Computed values

Task: estimate the r2SCAN+rVV10 result for Cu2 cluster on Ti(0001) (lowest-lying isomer found, unreacted with the support) (remark: this method missed its lab check; the slab's magnetism may be an artefact).
Answer: per-atom dissociation energy of the supported cluster into isolated adatoms 0.25 eV, energy required to detach a single atom from the cluster onto the bare surface as an isolated adatom 0.51 eV, energy per atom relative to the bulk metal 0.27 eV and per-atom atomization energy of the supported cluster, to free atoms and the bare surface 3.87 eV

Task: estimate the DFT (PBEsol) result for the Σ41 (443)[1-10] symmetric tilt grain boundary in CsCl-type NiAl (remark: not checked against measurements).
Answer: interfacial work of separation 3.51 J/m2

Task: estimate the r2SCAN-D4//ωB97X-D3(BJ) result for the gas-phase dissociation TaCl4(NEt2) → TaCl3(NEt2) + Cl (remark: not checked against measurements).
Answer: dissociation energy at 0 K 3.89 eV

Q: What does rev-vdW-DF2 give for OH on Si-terminated C54-TiSi2(111)?
A: The minimum adsorbate–surface O–Si distance is 1.73 Å, the minimum adsorbate–surface O–Ti distance is 2.26 Å and the O–H bond distance in the adsorbate is 0.98 Å.

Task: estimate the hybrid DFT (HSE06) result for wurtzite-type Al0.83Sc0.17N with yttrium substituted on 2.08% of the cation sites (unstressed, disorder represented by a single Al39Sc8YN48 quasirandom cell) (remark: the same calculation in r2SCAN+rVV10 missed its lab check).
Answer: electromechanical coupling coefficient k_t² 12.6 %

Task: estimate the HSE06 on r2SCAN geometries result for an extra Ru atom in borophosphosilicate glass at a 3:2:14 ratio of B to P to Si (net charge 0, mean of the cells) (remark: not checked against measurements; the glass is a bond-switching model).
Answer: Em for migration 10 Å away from the lowest-energy site 1.87 eV

Q: What does r2SCAN-D4/SMD//B3LYP-D4 give for the aqueous cleavage of the Si-O bond of Si(OH)3-OSO2OH (a cluster model of SiO2 in sulfuric acid) by water (extra explicit H2O: 3, medium: pure water, path: associative, not the lowest found) (remark: this method missed its lab check)?
A: The ΔG‡(25 °C, largest rise from reactants or any earlier minimum) is 45.0 kJ/mol.

Task: estimate the ωB97X-D3(BJ) result for gaseous MgBr(NH2) (name: amidobromomagnesium).
Answer: stockholder (Hirshfeld) charge on Mg 0.68 e, stockholder (Hirshfeld) charge on Br -0.35 e and Hirshfeld charge of the amido ligand -0.34 e

Task: estimate the a mean-field microkinetic model on rev-vdW-DF2 (worse than guessing on published processes) result for thermal ALD cycle RuH2(PF3)4/purge/CH3CH2I/purge/H2/purge for Ru growth on Ru(0001) (doses: 10 Pa for 2 s then 100 Pa for 10 s then 100 Pa for 10 s, with 5 s purges) (remark: this model missed its lab check; by-products leave only because the model's crowding weakens their binding; unlimited, CVD-like growth from an endless supply of gas, with solid C favoured).
Answer: net growth per cycle (GPC) of Ru at 200 °C 0.19 atoms/nm² and net growth per cycle (GPC) of Ru at 300 °C 0.29 atoms/nm²

Task: estimate the r2SCAN+rVV10 result for the reaction H* + H* → H2(g) (recombinative desorption) at two neighbouring top atoms (C-H and C-H) on H-covered diamond(111) (0.88 nm² cell).
Answer: surface-normal dipole of the simulation cell at the TS minus that of the surface before reaction (positive outwards) -0.20 e Å and reaction-induced change in the cell's outward surface dipole, with any gaseous byproduct removed, relative to the surface before the step -0.13 e Å

Task: estimate the DFT (r2SCAN) result for a Ga atom (bonded to 4 O at 1.83 to 1.86 Å) in Ga2O3 (amorphous) (pristine structure from quench run 3) (remark: such values missed their lab check; a learned potential made the glass).
Answer: C_Q(⁷¹Ga) 28.0 MHz and quadrupolar asymmetry parameter ηQ 0.33

Task: estimate the DFT (r2SCAN) result for a metal with a share of the trapped electrons at an O vacancy holding one H (charge -1; with two electrons trapped on metals) in low-density amorphous structure of InGaZnO4 at 4.75 grams per cubic centimetre (remark: such values missed their lab check; a learned potential made the glass; some sites may ionize in a larger cell; most sites are probably less stable than at charge +1).
Answer: average absolute value of e²qQ/h (C_Q) for ⁶⁷Zn at 4 such sites occupied by zinc 27.0 MHz, minimum magnitude of the ⁶⁷Zn quadrupolar coupling constant C_Q over 4 sites where that atom is Zn 12.3 MHz, largest absolute ⁶⁷Zn quadrupole coupling constant C_Q among 4 sites occupied by Zn 47.8 MHz and 1σ spread in the magnitude of C_Q(⁶⁷Zn) across 4 Zn sites 17.1 MHz